Sc3Al2N5 (I4/mmm), (110) surface, film 6.5 angstroms in thickness by DFT-PBEsol => E_vac − E_CBM 2.71 eV
HfWC (P3m1), (11-20) surface, film 6.2 angstroms in thickness by DFT-PBEsol => E_vac − EF 3.51 eV
InGaZnO4 (R3m), (11-20) surface, 8.3 Å film by DFT-PBEsol => valence band maximum below the vacuum level 6.11 eV
PbSnSe2 (R-3m), (11-20) surface, film 4.3 angstroms in thickness by optB88-vdW => E_vac − E_CBM 3.53 eV
Na2TaNbO6 (R3) by DFT-PBEsol => C44 53.54 GPa, highest Gamma-point phonon wavenumber of the calculated cell 920.0 cm⁻¹, Hill-averaged Poisson ratio 0.277, polycrystalline longitudinal sound velocity 6.072 km s⁻¹, transverse acoustic velocity vT in polycrystalline form 3.371 km s⁻¹, Debye temperature from elastic wave velocities 489.9 K
chalcostibite CuSbS2, (100) surface, film 12.0 angstroms in thickness by DFT-PBEsol => valence band maximum below the vacuum level 5.10 eV; vs experimental value: CuSbS2 (Pnma): ionisation energy = 4.98 eV (surface cleaned in vacuo, no thermal treatment, Sb- and S-rich surface, XPS)
NbV2C3 (Immm) by PET-MAD-S 1.6 (machine-learned potential) => VRH shear modulus G 144.4 GPa, Hill-averaged Young's modulus 363.0 GPa, highest Gamma-point phonon wavenumber of the calculated cell 617.6 cm⁻¹, excess enthalpy over a mechanical mixture of Fm-3m NbC and Fm-3m VC 31.64 meV per atom, Hill-averaged Poisson ratio 0.257, polycrystalline longitudinal sound velocity 8.245 km s⁻¹
SnZnS2 (R3m), nanosheet, 1L by DFT (LDA) => hole conductivity effective mass (directional harmonic mean) 1.945 mₑ
Co3Ni2Si10 (R-3m) by r²SCAN+rVV10 (remark: doubtful: it includes the strain energy of another functional's geometry) => enthalpy of formation -0.43 eV/atom
perovskite MgGeO3, (001) surface, film 5.0 angstroms in thickness by WC (remark: doubtful: it includes the strain energy of another functional's geometry) => E_surf 1.31 J/m^2
Ga2TeSe (Cm) by PBE+D3(BJ) => hole conductivity effective mass (directional harmonic mean) 0.307 mₑ
Bi4PO4Cl (C2/m), (010) surface, film 5.7 angstroms in thickness by DFT-PBEsol => E_surf 0.66 J/m^2
Bi2O2S (I4/mmm) by DFT-HSE06 => calculated widest band gap in the vicinity of the Fermi level 1.520 eV, calculated energy gap between occupied and unoccupied states 1.520 eV
wurtzite GaP (P63mc), (11-20) surface, film 3.9 angstroms in thickness by MS2 (remark: doubtful: it includes the strain energy of another functional's geometry) => E_surf 0.66 J/m^2; vs experimental value: GaP (F-43m): surface energy = 2 J/m² (single crystal, (111) face, indentation bend fracture)
rhombohedral LaCuO3, (11-20) surface, film 11.0 angstroms in thickness by DFT-PBEsol (remark: doubtful: the cells may differ in a second way, such as a distortion that only some of them made, so their differences needn't come from the stated change) => slab thickness d between the centres of the outermost atoms 10.16 Å
HfZrGe2O8 (P2) by DFT-PBEsol => V/N 12.2 Å^3/atom
In2SeS (R3m) by SevenNet-0+D3(BJ) (machine-learned potential) => C44 4.91 GPa
stishovite (SiO2) (P42/mnm), (110) surface, film 9.0 angstroms in thickness by PBE+D3(BJ) => E_vac − E_CBM 4.22 eV; vs experimental value: SiO2 (amorphous): electron affinity = 0.9 eV (298 K)
BiFeO2S (P4mm), neutral Bi-on-Fe antisite, pure-element reservoirs, 30-atom supercell by DFT (LDA) (remark: doubtful: it includes the strain energy of another functional's geometry) => formation energy 1.33 eV
Ga5AlN3P3 (P3m1), neutral Ga monovacancy (site 3 of 5), pure-element reservoirs, 48-atom supercell by DFT-PBEsol (remark: doubtful) => formation energy 3.23 eV
HfZrC2 (P4/mmm), (110) surface, 4.7 Å film by DFT-PBE (remark: doubtful) => D(E) averaged from about 0.2 eV below to about 0.2 eV above EF 0.078 states/eV per atom
HfZr3Se8 (P-3m1), nanosheet, 3 ML by rev-vdW-DF2 => E_vac − E_CBM 5.44 eV
MgAl (R-3m), (10-10) surface, 8.8 Å film by PBE+rVV10L (remark: doubtful: it includes the strain energy of another functional's geometry) => E_surf 0.86 J/m^2
CsKSe3 (Cm) by DFT-PBEsol => mean interatomic distance between cesium and its 7 nearest neighbouring atoms 3.524 Å